Simulation summary

With r2SCAN, we obtain for CaZr4N6 [Cmcm, no. 63] a distance to the next valence band of 0.00 eV.

Calculations on NiPdGe2 [Pmc21, no. 26] with r2SCAN yield an interband ε2 (3 eV) of 14 and an interband ε2 (5 eV) of 10.

With r2SCAN, we obtain for Sr2Pd3AlSn4 [P-4m2, no. 115] a width of hyperbolic range of 0.00 eV and a mean interband ε2 from 800 to 2500 nm of 33.

Calculations on LaCuMgSe3 [P21/m, no. 11] with r2SCAN yield a formation energy of -1.51 eV/atom.